Computed values

## ordered Hf0.5Zr0.5O2 (Pc), La_Hf-W_Hf pair, an ordered alloy, in its lowest form at each charge
DFT-HSE06 results
remark: the supercell may bias an open shell's anisotropy; its two charges lie on unlike sites or axes; it may have changed its form; not checked against measurements
transition level above the valence band top at +2% biaxial strain in the (001) plane (0/-1): 3.773 eV